C₂₀H₁₂Cd₃N₁₄S₆ [P1̄]; HSE06 hybrid DFT; calculated E_g 3.28 eV
IrInSn [F4̄3m]; r2SCAN meta-GGA; Ir 5d PDOS at E_F (states/eV/Ir atom) 0.54; In 5s PDOS at E_F (states/eV/In atom) 0.064; In 5p PDOS at E_F (states/eV/In atom) 0.32; Sn 5s PDOS at E_F (states/eV/Sn atom) 0.073; Sn 5p PDOS at E_F (states/eV/Sn atom) 0.39
In₄SbS₈ [Cm]; HSE06 hybrid DFT; calculated E_g 0.19 eV
La₂IrAgC [P4/mmm]; r2SCAN meta-GGA; La 5d PDOS at E_F (states/eV/La atom) 0.46; La 4f PDOS at E_F (states/eV/La atom) 0.061; Ir 5d PDOS at E_F (states/eV/Ir atom) 0.23; Ag 4d PDOS at E_F (states/eV/Ag atom) 0.033; C 2p PDOS at E_F (states/eV/C atom) 0.071
Mn₄Al₃ [C2/m]; r2SCAN meta-GGA; C44 74.1 GPa; C55 54.8 GPa; C66 105 GPa; C15 18.3 GPa; C25 -10.4 GPa; C35 -8.7 GPa
Y₃Rh₉B₂As [P3̄m1]; r2SCAN meta-GGA; formation enthalpy -0.74 eV per atom
thallium tetrafluoroaluminate [P4/mmm]; r2SCAN shifted to the HSE06 gap; n(0) 1.67; high-frequency dielectric constant ε_∞ 2.79; optical constant n at 589 nm 1.70; optical birefringence (λ → ∞) 0.058; double refraction for 589 nm light 0.067; Abbe no. 36
Cs₂UBr₆Cl [R3̄]; r2SCAN+U shifted to the HSE06 gap; n(0) 1.95; high-frequency dielectric constant ε_∞ 3.80; optical constant n at 589 nm 1.09; optical birefringence (λ → ∞) 0.066; double refraction for 589 nm light 0.457; optical absorption edge at 1 μm⁻¹ (direct transitions only) 1.78 eV
C₁₆H₁₅N₃O₆ [P1]; r2SCAN+rVV10; number of 2p electrons per carbon atom in filled states 2.6; occupied C 2p band centre relative to the VBM -5.33 eV; number of 1s electrons per hydrogen atom in filled states 0.6; occupied H 1s band centre relative to the VBM -5.73 eV; number of 2p electrons per oxygen atom in filled states 4.6; occupied O 2p band centre relative to the VBM -3.61 eV
C11H11NO4 [P-1]; r2SCAN+rVV10 shifted to the HSE06 gap; n(0) 1.87; high-frequency dielectric constant ε_∞ 3.52; optical constant n at 589 nm 1.97; optical birefringence (λ → ∞) 0.573; double refraction for 589 nm light 0.692; Abbe no. 10
Sb₃SeI₇ [P3m1]; r2SCAN+rVV10; occupied I 5p band centre relative to the VBM -1.81 eV
C12H10Cl2HgN2O4 [P-1]; r2SCAN+rVV10; average electron effective mass 5.80 m0
Ta₂NbSi₆ [C222]; r2SCAN meta-GGA; ratio of absorption cross-section to particle volume for a small sphere suspended in water at wavelengths of 400 to 700 nm 6.7 μm²/μm³; ratio of absorption cross-section to particle volume for a small sphere suspended in water at wavelengths of 700 to 1350 nm 3.3 μm²/μm³
TmAlB₄ [Pbam]; r2SCAN meta-GGA; Tm 5d PDOS at E_F (states/eV/Tm atom) 0.27; Al 3p PDOS at E_F (states/eV/Al atom) 0.045; B 2p PDOS at E_F (states/eV/B atom) 0.080
VMoPt₂ [Cmmm]; r2SCAN meta-GGA; plasma frequency 4.38 eV; rms electron group velocity at E_F 3.71 ×10⁵ m/s; resistivity–mean free path product (ρλ) 11.4 ×10⁻¹⁶ Ω m²; ħω_p,min 4.13 eV; maximum plasma energy ħω_p 4.65 eV; ρλ along the most favorable axis 9.64 ×10⁻¹⁶ Ω m²
YZn₄Si₂ [Cmmm]; r2SCAN meta-GGA; interband contribution to ε_2 at 3 eV 18; interband contribution to ε_2 at 5 eV 7.4